Ni31Si12 (P321) by r²SCAN → bulk modulus K 223 GPa
Sr-Ni-Ir compound Sr3Ni4Ir2 (C2/m) by r²SCAN → bulk modulus K 76 GPa
Rb2LiNbS4 (rubidium lithium niobium sulfide) (P-1) by r2SCAN+rVV10 → bulk modulus K 21 GPa
LaZrTaN3 (P21/m) by r²SCAN → bulk modulus K 224 GPa
Nb2Mn3Ge (niobium manganese germanide) (P63/mmc) by r²SCAN → bulk modulus K 128 GPa
Y-Pt-Ga-Al compound YPt4GaAl2 (R-3m) by r²SCAN → bulk modulus K 149 GPa
Y6Mg23C (yttrium magnesium carbide) (Fm-3m) by r²SCAN → bulk modulus K 44 GPa
Ca3Y3MgS8 (calcium yttrium magnesium sulfide) (R-3m) by r²SCAN → bulk modulus K 68 GPa
BaGeIrO6 (P312) by r²SCAN → bulk modulus K 106 GPa
YScSi2 (yttrium scandium silicide) (Amm2) by r²SCAN → bulk modulus K 98 GPa
Sr-Zn-In compound Sr2Zn5In (Cmcm) by r²SCAN → bulk modulus K 47 GPa
Hf-Zr-Fe-Cu compound HfZrFeCu (F-43m) by r²SCAN → bulk modulus K 133 GPa
Sc-Ni-Zn compound Sc3Ni4Zn2 (C2/m) by r²SCAN → bulk modulus K 112 GPa
Zr-Co-Ru-In compound ZrCoRuIn (F-43m) by r²SCAN → bulk modulus K 154 GPa
Sc-Nb-Al compound Sc3NbAl8 (R3m) by r²SCAN → bulk modulus K 108 GPa
Ni-Au-Zn compound Ni2AuZn (P4/mmm) by r²SCAN → bulk modulus K 178 GPa